Cu (Fm-3m), (221) surface, unreconstructed, vicinal to (111) | RPBE on rescaled PBEsol geometries (remark: not checked against measurements) | vacuum work function: 4.32 eV [lab value: Cu (Fm-3m): work function = 4.7 eV (photoelectric)]